compound	symmetry	case	functional	mean outward NN displacement Δr around the defect [Å]	maximum host-atom displacement [Å]
Ag3NbSe2Te2	Cmm2	neutral silver on the niobium site (Ag_Nb), supercell size: 32 atoms	r2SCAN	0.135	0.201